Simulation summary

formula & symmetry & case & method & theoretical bandgap [eV] \\
\hline
Mg3PtZn2 & P4/mmm & - & DFT-HSE06 & 0.0 \\
HgCu2SiS2Se2 & Fmm2 & - & DFT-r2SCAN & 0.5 \\
MoLaNAs & P4/nmm & - & DFT-HSE06 & 0.0 \\
TiMo2S3Se3 & R3 & keeping the Zr2TiS3Se3 lattice & DFT-HSE06 & 0.0 \\